formula, space group, functional, mean electron mass [electron masses]
orthorhombic CsMgZn3As3, Pmm2, r²SCAN, 0.22
Cs3SO4Cl, P-43m, PBEsol, 0.47